Computed values

crystal  space group  method  result
epsilon-molybdenum trioxide  -  r2SCAN+rVV10  nearest-neighbour bond length d(Mo–O) 1.67 Å
thortveitite (scandium disilicate)  C2/m, monoclinic  r2SCAN  nearest-neighbour bond length d(Si–O) 1.61 Å; nearest-neighbour bond length d(Sc–O) 2.09 Å
struvite-type TlMgAsO4·6H2O  -  r2SCAN+rVV10  nearest-neighbour bond length d(H–O) 0.98 Å; nearest-neighbour bond length d(As–O) 1.68 Å; nearest-neighbour bond length d(Mg–O) 2.06 Å; nearest-neighbour bond length d(Tl–O) 2.92 Å
tetragonal YOF  P4/nmm  r2SCAN  nearest-neighbour bond length d(Y–O) 2.24 Å; nearest-neighbour bond length d(Y–F) 2.48 Å
SnGeS2  P21/m, monoclinic  r2SCAN+rVV10  nearest-neighbour bond length d(Ge–S) 2.45 Å; nearest-neighbour bond length d(Sn–S) 2.61 Å
CeYC2Cl2  Cm, monoclinic  r2SCAN+rVV10  nearest-neighbour C–C distance 1.33 Å; nearest-neighbour bond length d(Y–C) 2.33 Å; nearest-neighbour bond length d(Ce–C) 2.39 Å; nearest-neighbour bond length d(Y–Cl) 2.74 Å; nearest-neighbour bond length d(Ce–Cl) 2.85 Å
Hg3Te2Se  Imm2, orthorhombic  r2SCAN+rVV10  nearest-neighbour bond length d(Hg–Se) 2.66 Å; nearest-neighbour bond length d(Hg–Te) 2.81 Å
cubic scandium oxide  -  r2SCAN  nearest-neighbour bond length d(Sc–O) 2.08 Å
CeSi2P6  Cmc21, orthorhombic  r2SCAN  nearest-neighbour bond length d(Si–P) 2.18 Å; nearest-neighbour P–P distance 2.19 Å; nearest-neighbour bond length d(Ce–P) 2.92 Å
xenotime YPO4  I41/amd  r2SCAN  nearest-neighbour bond length d(P–O) 1.54 Å; nearest-neighbour bond length d(Y–O) 2.31 Å
TlTiSbO4  P21/m  r2SCAN+rVV10  nearest-neighbour bond length d(Ti–O) 1.79 Å; nearest-neighbour bond length d(Sb–O) 1.96 Å; nearest-neighbour bond length d(Tl–O) 2.70 Å
NH4NaSO4·2H2O  P212121  r2SCAN+rVV10  nearest-neighbour bond length d(H–O) 0.97 Å; nearest-neighbour bond length d(N–H) 1.03 Å; nearest-neighbour bond length d(S–O) 1.47 Å; nearest-neighbour bond length d(Na–O) 2.32 Å
BaV8O21  P-1  r2SCAN  nearest-neighbour bond length d(V–O) 1.57 Å; nearest-neighbour bond length d(Ba–O) 2.78 Å
Ni3Ti-type TiPt3  -  r2SCAN  nearest-neighbour Pt–Pt distance 2.77 Å; nearest-neighbour bond length d(Ti–Pt) 2.77 Å
C9H6EuN3O7  P-1  r2SCAN+rVV10  nearest-neighbour bond length d(Eu–O) 2.38 Å
In3SeF7  P3m1, trigonal  r2SCAN+rVV10  nearest-neighbour bond length d(In–F) 2.08 Å; nearest-neighbour bond length d(In–Se) 2.60 Å
Sr2PdCu  R3m, rhombohedral  r2SCAN+rVV10  nearest-neighbour bond length d(Pd–Cu) 2.51 Å; nearest-neighbour bond length d(Sr–Cu) 3.18 Å; nearest-neighbour bond length d(Sr–Pd) 3.18 Å
NaGeAsS4  Cmcm, orthorhombic  r2SCAN+rVV10  nearest-neighbour bond length d(Ge–S) 2.16 Å; nearest-neighbour bond length d(As–S) 2.28 Å; nearest-neighbour bond length d(Na–S) 2.84 Å
BaV4O9  P2/c, monoclinic  r2SCAN+U  nearest-neighbour bond length d(V–O) 1.62 Å; nearest-neighbour bond length d(Ba–O) 2.74 Å
Sc2MgO  R-3m, rhombohedral  r2SCAN  nearest-neighbour bond length d(Sc–O) 2.22 Å; nearest-neighbour bond length d(Sc–Mg) 3.21 Å
BaNb5O8  P4/m, tetragonal  r2SCAN  nearest-neighbour bond length d(Nb–O) 2.06 Å; nearest-neighbour bond length d(Ba–O) 2.90 Å
Zn3Si4O10(OH)2  P-1, triclinic  r2SCAN+rVV10  nearest-neighbour bond length d(H–O) 0.96 Å; nearest-neighbour bond length d(Si–O) 1.62 Å; nearest-neighbour bond length d(Zn–O) 2.06 Å
rock-salt MgS  Fm-3m  r2SCAN  nearest-neighbour bond length d(Mg–S) 2.60 Å
beryllium diphosphide  C2/c, monoclinic  r2SCAN  nearest-neighbour bond length d(Be–P) 2.12 Å
3R-AgNiO2  R-3m  r2SCAN+U  nearest-neighbour bond length d(Ni–O) 1.97 Å; nearest-neighbour bond length d(Ag–O) 2.06 Å
SiO2  C2221  r2SCAN  nearest-neighbour bond length d(Si–O) 1.60 Å
BaCoS2  P-1, triclinic  r2SCAN  nearest-neighbour bond length d(Co–S) 2.28 Å; nearest-neighbour bond length d(Ba–S) 3.12 Å
SrPt3P  P4/nmm  r2SCAN  nearest-neighbour bond length d(Pt–P) 2.24 Å; nearest-neighbour bond length d(Sr–Pt) 3.01 Å
TaON  C2/m  r2SCAN  nearest-neighbour bond length d(Ta–N) 1.91 Å; nearest-neighbour bond length d(Ta–O) 1.91 Å
Sr2RhNbO6  R-3, rhombohedral  r2SCAN  nearest-neighbour bond length d(Nb–O) 1.98 Å; nearest-neighbour bond length d(Rh–O) 2.02 Å; nearest-neighbour bond length d(Sr–O) 2.57 Å
Ba3InRu2O9  P63/mmc  r2SCAN  nearest-neighbour bond length d(Ru–O) 1.94 Å; nearest-neighbour bond length d(In–O) 2.14 Å; nearest-neighbour bond length d(Ba–O) 2.88 Å
V5Te8  C2/m, monoclinic  r2SCAN+rVV10  nearest-neighbour bond length d(V–Te) 2.64 Å